First-principles data

| formula | space group | lab value | method | result |
|---|---|---|---|---|
| La3V2O7 | C2/m | - | r2SCAN | calculated density 6.65 g/cm^3; formation energy with respect to competing phases 22 meV atom⁻¹; E_coh per atom 6.70 eV per atom |
| pre-perovskite PbTiO3 | I4/m | PbTiO3 (P4mm): density = 7.9 g/cm³ (single crystal) | r2SCAN+U | calculated density 6.81 g/cm^3; formation energy with respect to competing phases 7 meV atom⁻¹ |